Simulation summary

compound; symmetry; method; remark; enthalpy of mixing ΔH_mix from the Pbcn end members SnO2 and SiO2 [meV/atom]
SnSi3O8; #3; r2SCAN meta-GGA; -; 83.64
SnSiO4; #30; DFT (PBE); doubtful: it includes the strain energy of another functional's geometry; 96.34